First-principles data

Task: estimate the LAK on r2SCAN geometries result for an O atom (bonded to 1 In, 1 Ga and 1 Zn; 2.87 Å from the defect) at an O vacancy holding one H (charge -1; as H on metal; the missing O was bonded to 1 Ga and 2 Zn; nearest metals Zn at 1.6 Å, Ga at 1.7 Å, Zn at 2.1 Å, Zn at 2.8 Å and Zn at 3.7 Å) in a-InGaZnO4 at a low density of 5.24 g/cm³ (remark: such values missed their lab check; a learned potential made the glass; it may ionize in a larger cell; metals trap two of the electrons, and in HSE06 such forms are almost never as stable as charge +1).
Answer: oxygen-17 quadrupolar coupling C_Q 4.23 MHz